First-principles data

Th<sub>3</sub>PaSe<sub>4</sub> (space group I4/mmm) by r2SCAN+rVV10 => reflectance (450 nm) 25 %, reflectance (550 nm) 58 %, reflectance (633 nm) 71 %, reflectance (650 nm) 72 %
Tb2Fe12P7 (space group Pm) by r2SCAN => elastic constant (C46) -3.0 GPa
Sc<sub>6</sub>Au<sub>2</sub>CO (space group Fm-3m) by r2SCAN => plasma frequency 2.16 eV, rms Fermi velocity 1.47 ×10⁵ m/s, resistivity times mean free path 21.7 ×10⁻¹⁶ Ω m², spin polarisation of current -7 %
Mg<sub>3</sub>TiNi<sub>4</sub> (space group P4/mmm) by r2SCAN => volume 13.8 Å³ per atom
Sc<sub>3</sub>MgN (space group Cm) by r2SCAN => bulk modulus 74 GPa
Sc<sub>2</sub>TiNbGe<sub>2</sub> (space group P-4m2) by r2SCAN => bulk modulus 113 GPa
CsNp(AsO4)2 (space group P-3) by r2SCAN => energy of formation -2.04 eV per atom
NaLuTe<sub>2</sub> (space group R-3m) by r2SCAN+rVV10 => electron density of states mass 1.3 m_e, effective density of conduction states at 300 K 3.9e+19 per cm³, distance to the next conduction band 1.53 eV, hole mass 0.48 m_e, hole density of states mass 1.0 m_e, effective density of valence states at 300 K 2.7e+19 per cm³